Computed values

At the optB86b-vdW level, PdSi₂S₅ (Amm2) shows an average volume per atom of 21.8 Å^3/atom.